Task: estimate the r2SCAN ΔSCF on r2SCAN+rVV10 geometries result for a surface O atom (bonded to H and Zn, and to Cl of the adsorbate; donating an H bond to O; 0.5 Å above the adsorbate-free surface's top heavy atom) beside intact adsorbed ClF3 on hydroxylated (0001) slab of wurtzite ZnO (bridging OH: 5.6 nm⁻²) (coverage 0.92 per nm²) (remark: its lab check passed, but had no case like this; the slab has an unscreened polarization field; partly dissociated, with a bond stretched by over 18%; at best metastable, as a reacted form is lower; a bond of the surface opens).
Answer: final-state contribution to the O 1s core-level shift relative to the substrate peak 0.46 eV